Calculated properties

When Si-terminated C54 TiSi2(010) with one adsorbed F atom per cell (cut with its top layer 0.72 Å above the next (Ti) layer, 163 Å² surface cell, with a the shortest axis and c the longest) is calculated with PBEsol + Boltzmann transport (remark: the same calculation in r2SCAN missed its lab check on pure metals; the bare face reconstructs in this cell), the diffuseness 1 - p of electron scattering (share of drift momentum lost, 0 if specular) is 0.506, the added resistivity times thickness per surface of a thick film (averaged over current directions) is 9.80 μΩ cm nm, the added resistivity times thickness per surface of a thick film (current along [100]) is 6.89 μΩ cm nm, the added resistivity times thickness per surface of a thick film (current along [001]) is 12.85 μΩ cm nm, the diffuse-scattering cross-section per defect is 13.7 Å² and the rise in resistivity times thickness over the clean surface's, scaled to one defect per nm² is 2.65 μΩ cm nm.